Simulation summary

the (110) CoPt8 surface (I4/mmm, tetragonal) (5.8 Å thick) was studied in GAM, where its density of states N(E) averaged over approximately E_F ± 0.2 eV equals 1.506 states/eV per atom, its spin polarization P close to the Fermi level equals -28.90 % and its maximum local spin moment equals 2.250 Bohr magnetons. Within DFT-PBEsol, the (110) surface of Y2SbTe (P4/mmm) (9.2 Å film) (remark: doubtful) is found to have a density of states N(E) averaged over approximately E_F ± 0.2 eV of 0.380 states/eV per atom.